First-principles data

monoclinic ordered Sn0.25Ge0.75S0.25Te0.75 in Pm / DFT-PBEsol / average bond length from Te to its 6 closest atoms: 2.994 Å
monoclinic ordered PbS0.25Te0.5Se0.25 in C2/m / DFT-HSE06 / average bond length from Te to its 6 closest atoms: 3.232 Å
monoclinic ordered PbCdSn2Te0.5S3.5 in Cm / DFT-PBEsol / average bond length from Te to its 6 closest atoms: 3.040 Å / average bond length from S to its 6 closest atoms: 2.907 Å
Sc4BiTe2S in Pmmm / DFT-r2SCAN / average bond length from Te to its 6 closest atoms: 2.890 Å
monoclinic Ca2Sn2TeSeO12 in C2 / DFT-r2SCAN / average bond length from Te to its 6 closest atoms: 1.930 Å / average bond length from Se to its 6 closest atoms: 1.819 Å
monoclinic MnSn4Te2Se3 in Cm / DFT-r2SCAN / average bond length from Te to its 6 closest atoms: 3.096 Å / average bond length from Se to its 6 closest atoms: 3.024 Å
monoclinic Mg6STe5 in C2/m / DFT-HSE06 / average bond length from Te to its 6 closest atoms: 2.950 Å
monoclinic ordered Y4BiTe1.5S1.5 in C2/m / DFT-r2SCAN / average bond length from Te to its 6 closest atoms: 3.088 Å / average bond length from S to its 6 closest atoms: 2.924 Å